Computed values

- atomic I adsorbed on Al/Sc-terminated Al3Sc(111) precovered with 6.0 I per nm², 1.16 nm² cell: rev-vdW-DF2 d_min(I–Al), adsorbate I to surface Al 2.81 angstrom, d_min(I–Sc), adsorbate I to surface Sc 2.98 angstrom